Simulation summary

free-standing ZrO₂ slab (parent phase: polar orthorhombic Pca21, orientation: (111), cation layers: 5), polar axis [001], NH₃-covered surfaces (3 NH₃/46 Å² each) by PBEsol on r²SCAN+rVV10 geometries (remark: not checked against measurements) -> energy of the uncleaved crystal above the bulk monoclinic phase (space group P21/c) 52.3 meV per cation
unsupported (010) nanosheet comprising 4 cationic layers of antipolar Pbca-HfO₂, indices based on a 10.0 × 5.2 × 5.0 Å unit cell, bare surfaces by LDA on r²SCAN+rVV10 geometries (remark: not checked against measurements) -> energy of the uncleaved crystal above the bulk monoclinic phase (space group P21/c) 28.9 meV per cation